First-principles data

With r2SCAN meta-GGA, we obtain for the tetragonal ordered Ge0.75Si0.25(110) surface (space group I-42d, No. 122) (hydrogen-terminated film, 15.9 Å thick) an ionization potential of 4.5 eV. With HSE06 hybrid DFT, we obtain for a (110)-cut slab of BaInTaO5 (thickness ≈ 11 Å, indices referred to the ordered cell) an ionization potential of 6.4 eV. With DFT (PBEsol), we obtain for the (001) surface of NaSO4 (space group P-1) (17.3 Å film) an ionization potential of 7.2 eV. Calculations on the monoclinic AgBS2(001) surface (space group P2_1, No. 4) (14.2 Å slab) with HISS yield an ionization potential of 6.4 eV. With DFT-LDA, we obtain for the tetragonal Cs2PbF2Cl2(100) surface (space group I4/mmm, No. 139) (12.2 Å slab) an ionization potential of 5.3 eV. With DFT-LDA, we obtain for the monoclinic MgZn2Se2Te(010) surface (space group Cm, No. 8) (8.3 Å slab) an ionization potential of 5.9 eV. Calculations on the tetragonal Ag2GaBS4(100) surface (space group I-4, No. 82) (8.2 Å slab) with HISS yield an ionization potential of 6.8 eV. With HSEsol, we obtain for the monoclinic HgZn2Te3(010) surface (space group Cc, No. 9) (6.6 Å slab) an ionization potential of 5.7 eV. With HISS, we obtain for the orthorhombic ordered InP0.4As0.2Sb0.4(100) surface (space group Imm2, No. 44) (4.4 Å slab) an ionization potential of 5.7 eV. Calculations on the monoclinic K2Sn3Te5(100) surface (space group C2/m, No. 12) (13.6 Å slab) with BEEF-vdW yield an ionization potential of 4.0 eV. With r2SCAN+D3(BJ), we obtain for the rhombohedral Ba2AuP(11-20) surface (space group R-3m, No. 166) (13.9 Å slab) an ionization potential of 3.3 eV. With WC, we obtain for the hexagonal magnesium boron nitride(0001) surface (space group P6_3/m, No. 176) (6.7 Å slab) an ionization potential of 4.9 eV.